First-principles data

Compound; Symmetry; Theory; Result
hexagonal HfRhSn; P-62c; r²SCAN; states at Fermi level with spin-orbit coupling 0.38 per eV per atom
monoclinic C17H19ClN2O3; C2; r2SCAN+rVV10; mean electron mass 11.00 m_e
tetragonal Ti4PdPt; P4/mmm; r²SCAN; "absorption of a small sphere in water (400 to 700 nm) 15 μm²/μm³; absorption of a small sphere in water (700 to 1350 nm) 4.1 μm²/μm³"
monoclinic MgPd3Al9; C2/m; r²SCAN; energy of formation -0.4 eV/atom
trigonal Cs3NaAg2F9; P-3m1; r²SCAN; "electrons per atom (filled shells, Cs 5p) 5.9; band centre from the valence band top (filled shells, Cs 5p) -5.55 eV; electrons per atom (filled shells, Ag 4d) 9.1; band centre from the valence band top (filled shells, Ag 4d) -3.28 eV; electrons per atom (filled shells, F 2p) 5.7; band centre from the valence band top (filled shells, F 2p) -2.60 eV"
NiSc7I12; R-3; r2SCAN+rVV10 shifted to the HSE06 gap; "refractive index at 589 nm (across c) 2.28; refractive index at 589 nm (along c) 1.59"
tetragonal NiIr2Pt; I-4m2; r²SCAN; "nearest neighbours (Ir–Ir) 2.68 Å; nearest neighbours (Ni–Ir) 2.68 Å; nearest neighbours (Ni–Pt) 2.68 Å"
monoclinic LaAcCrN4; P2_1/m; HSE06; "computed least direct gap 2.90 eV; computed band gap with spin-orbit coupling 2.77 eV; computed least direct gap with spin-orbit coupling 2.90 eV"